Simulation summary

r2SCAN meta-GGA gives Cl substituting for O (site 2 of 4) in Ba3ZrTa2O9 (space group P4/mmm) (1 in 18) a N(E) within ~0.4 eV of E_F of 0.216 states/eV per atom. optPBE-vdW gives a substitutional Ge impurity at the Sn site in L21 MnPd2Sn (1 in every 8 substituted) a N(E) within ~0.4 eV of E_F of 0.503 states/eV per atom, a spin polarization near E_F of -22.49 %, a net spin magnetization integrated over the cell of 32.73 Bohr magnetons and a maximum local spin moment of 3.884 Bohr magnetons. r2SCAN meta-GGA gives a neutral Ge vacancy defect (site 1 of 2) in Y8Ge5S (space group I-4, #82) (calculated in a cell of 28 atoms) a N(E) within ~0.4 eV of E_F of 0.743 states/eV per atom. r2SCAN meta-GGA predicts that a substitutional In impurity at the Pt site in L12 Pt3Al (1 in every 24 substituted) has a N(E) within ~0.4 eV of E_F of 0.475 states/eV per atom.